Relaxed structures from a DFT study of Cl on C's site next to Sc on Si's site in SiC (P63mc); 4H polytype, on the C site with 4 Si at 1.88 to 1.90 Å and the Si site with 4 C at 1.88 to 1.89 Å

They can include metastable forms, forms that only their symmetry keeps from distorting, and reference structures, such as a clean host or a free molecule. Many lattices were held, and may come from another functional. Learned potentials proposed many of the starting structures, and made any amorphous part.

A supercell with the defect (79 C, 1 Cl, 1 Sc and 79 Si atoms, charge -2), relaxed in r2SCAN:
160
Lattice="-6.1558 10.6622 0 7.6948 -2.6655 -10.0772 -12.3116 -5.3311 0" pbc="T T T"
Si -3.079 -0.05 -10.07
Si 0.031 -0.038 -10.069
Si 1.6 2.66 -10.067
Si 0.011 5.339 -10.061
Si 1.595 -2.678 -10.035
Si 4.571 -2.645 -10.032
Si -1.245 2.501 -9.955
Si -3.076 6.027 -9.808
C -6.151 -5.316 -8.197
C -3.078 -5.332 -8.198
C -7.701 -2.663 -8.206
C -4.615 -2.659 -8.199
C -1.535 -2.66 -8.2
C -9.233 0 -8.194
C -6.159 -0.005 -8.195
C -3.071 -0.002 -8.184
C 0.006 0.005 -8.179
C 3.08 0.001 -8.183
C -10.773 2.655 -8.204
C -7.699 2.665 -8.195
C 1.554 2.667 -8.177
C -6.153 5.34 -8.186
C 0.002 5.333 -8.176
C 1.503 -2.632 -8.148
C 4.657 -2.624 -8.146
C -1.51 2.65 -8.148
C -3.07 5.306 -8.104
C -4.614 2.663 -8.049
Si -4.621 -6.231 -7.575
Si -6.161 -3.543 -7.575
Si -3.071 -3.548 -7.577
Si -7.694 -0.889 -7.564
Si -4.618 -0.885 -7.556
Si -1.535 -0.894 -7.552
Si -9.234 1.78 -7.564
Si 3.087 1.775 -7.551
Si -7.691 4.442 -7.558
Si 1.545 4.445 -7.55
Si -3.076 7.146 -7.607
Si -0.006 -3.543 -7.546
Si 1.535 -0.883 -7.537
Si 4.635 -0.871 -7.53
Si -6.155 1.776 -7.544
Si -3.088 1.771 -7.534
Si 0.032 1.763 -7.521
Si -4.619 4.434 -7.531
Si -1.534 4.444 -7.536
Si 0.003 7.123 -7.543
C -9.24 -3.552 -5.663
C -6.191 -3.524 -5.707
C -3.052 -3.536 -5.706
C -10.771 -0.888 -5.656
C -7.699 -0.882 -5.673
C -4.619 -0.886 -5.677
C -1.536 -0.888 -5.657
C 1.537 -0.88 -5.65
C -12.314 1.771 -5.653
C -9.233 1.772 -5.67
C -10.774 4.397 -5.708
C -7.7 4.442 -5.674
C -6.158 7.109 -5.653
C -3.079 7.128 -5.669
C -7.677 -6.194 -5.648
C -6.17 1.77 -5.649
C -3.062 1.771 -5.642
C 0.006 1.776 -5.641
C -1.535 4.44 -5.647
C -4.622 4.461 -5.64
Si -7.7 -2.657 -5.059
Si -4.621 -2.71 -5.056
Si -10.77 2.659 -5.054
Si -4.619 2.671 -5.052
Si -9.283 5.353 -5.06
Si -9.226 -5.331 -5.04
Si -6.08 -5.283 -5.013
Si -10.766 -2.665 -5.028
Si -1.54 -2.67 -5.045
Si -12.311 0.002 -5.029
Si -9.227 0.004 -5.038
Si -6.153 -0.005 -5.04
Si -3.084 -0.008 -5.034
Si -0.001 -0.005 -5.024
Si -7.698 2.672 -5.04
Si -1.538 2.665 -5.022
Si -6.167 5.331 -5.036
Si -3.081 5.353 -5.045
Si -4.612 7.997 -5.041
Si -1.544 8.013 -5.05
Si -10.782 6.211 -3.254
C -9.266 -5.337 -3.164
C -7.7 -2.655 -3.179
C -4.618 -2.598 -3.163
C -9.229 0.002 -3.152
C -6.157 -0.001 -3.153
C -13.868 2.649 -3.167
C -10.759 2.663 -3.164
C -4.617 2.667 -3.164
C -9.171 5.293 -3.163
C -3.076 5.327 -3.153
C -10.774 -2.666 -3.143
C -12.306 0.001 -3.142
C -3.081 0.003 -3.15
C -0.018 -0.005 -3.142
C -7.69 2.659 -3.148
C -1.537 2.668 -3.14
C -12.389 5.29 -3.062
C -6.148 5.328 -3.146
C -7.703 7.986 -3.148
C -4.624 7.996 -3.149
Si -10.792 -4.448 -2.515
Si -7.763 -4.421 -2.523
Si -12.311 -1.776 -2.512
Si -9.231 -1.772 -2.516
Si -6.16 -1.779 -2.523
Si -3.081 -1.77 -2.512
Si -13.855 0.882 -2.521
Si -10.761 0.888 -2.515
Si -7.684 0.885 -2.513
Si -4.621 0.894 -2.524
Si -1.553 0.889 -2.504
Si -12.325 3.495 -2.521
Si -9.221 3.55 -2.527
Si -15.391 3.554 -2.527
Si -6.152 3.551 -2.523
Si -3.083 3.552 -2.523
Si -7.681 6.205 -2.519
Si -4.611 6.218 -2.527
Si -6.164 8.877 -2.517
C -6.218 -1.78 -0.651
C -12.31 3.306 -0.692
C -14.09 6.343 -0.699
Cl -10.46 6.393 -0.708
C -10.835 -4.447 -0.624
C -12.317 -1.775 -0.625
C -9.258 -1.747 -0.625
C -13.867 0.846 -0.628
C -10.746 0.86 -0.623
C -7.673 0.883 -0.619
C -4.622 0.932 -0.648
C -1.563 0.902 -0.617
C -9.219 3.516 -0.617
C -3.084 3.549 -0.628
C -15.386 3.554 -0.63
C -6.147 3.556 -0.62
C -7.618 6.211 -0.605
C -4.592 6.222 -0.631
C -9.165 8.922 -0.633
C -6.154 8.879 -0.625
Sc -12.407 5.3 -0.105
Si -10.783 -2.664 -0.006
Si -7.74 -2.642 -0.002
Si -12.306 -0.004 -0.007
Si -9.216 0.003 -0.002
Si -0.041 -0.002 -0.005
Si -13.858 2.614 -0.01
Si -16.924 2.668 -0.004
Si -4.613 2.666 -0.001
Si -1.543 2.666 -0.002
Si -15.451 5.346 -0.009
Si -3.076 5.312 -0.007
